## tetragonal Cu₅Pt₂Rh (I4/mmm, #139)
DFT-LDA results
near-Fermi-level density of states (DOS, window half-width ≈ 0.4 eV): 0.835 states/eV per atom

## rhombohedral Bi₂FeMgO₆ (R3, #146), Sn at the Bi position (Sn_Bi) (site 2 of 2), substituted fraction x = 1/8
r2SCAN meta-GGA results
near-Fermi-level density of states (DOS, window half-width ≈ 0.4 eV): 0.046 states/eV per atom
spin polarisation in the vicinity of the Fermi level: 79.52 %
total spin magnetic moment of the cell: 17 μ_B
maximum site-projected spin moment: 4.003 μ_B